## OH-terminated amorphous SiO2 (4.1 OH nm⁻²), reaction O-H* + AlMe3 → O-AlMe2* + CH4 (AlMe3 = trimethylaluminium) at a full inhibitor layer of acetic acid (bound by AcOH + OH* → C2H3O2* + H2O; 3.4 per nm²), less one molecule per cell,, lateral cell area: 1.45 nm²
rev-vdW-DF2//r2SCAN+rVV10 results
remark: not checked against measurements; one patch of a glass that a learned potential made; the slab has a lower form
apparent activation energy relative to the separated reactants: -0.35 eV
activation energy from the adsorbed state: 0.61 eV
shift of the transition-state energy by the inhibitor, inhibited less uninhibited surface, each at its best site: 0.44 eV
energy of the adsorbed products relative to the separated reactants: -2.09 eV
reaction energy from the separated reactants to the separated products: -1.97 eV